First-principles data

[r²SCAN+SOC] LiNbRhIn in F-43m: theoretical E_gap = 0.73 eV
[PBEsol] PbCdSnTe₃(100) in #44, 8.8 Å film: surface energy = 0.35 J/m²
[LDA] La₂Cu₆P₃ in #157, neutral native La interstitial (Laᵢ), 33-atom cell: electronic DOS in a window of about ±0.4 eV centered on the Fermi energy = 0.327 states/eV per atom
[PBEsol] Na₂ZrSe₃(010) in #12, 17.9 Å film: average nearest-neighbor distance = 2.716 Å, separation of the film's two opposite outermost atomic planes = 17.11 Å, minimum atomic pair distance r_min = 2.488 Å
[r2SCAN] NbS in P3m1, Ba substituting for Nb, 1 in 18: unit-cell parameter a = 3.345 Å, unit-cell parameter c = 3.372 Å, doped-site bond distance d_avg, averaged over the 6 nearest neighbours = 2.758 Å, volume change per atom = 4.568 %
[r2SCAN] Mo₂Pd₁₀Cu₃Ag in #38: mass density = 11.17 g/cc, average nearest-neighbor distance = 2.685 Å, unit-cell parameter a = 5.541 Å, unit-cell edge length b = 5.547 Å, unit-cell parameter c = 15.03 Å, Ag–neighbour distance averaged over the 12 closest atoms = 2.742 Å
[TM] ordered Cd₀.₁₂₅Hg₀.₈₇₅S₀.₃₇₅Te₀.₆₂₅ in #1, neutral missing S atom (VS) (site 2 of 3), 32-atom cell, from the pure elements (remark: doubtful: it includes the strain energy of another functional's geometry): E_form = 0.71 eV
[r2SCAN] Mg₄GaSn₃ in #123 (remark: doubtful): electronic DOS in a window of about ±0.4 eV centered on the Fermi energy = 0.412 states/eV per atom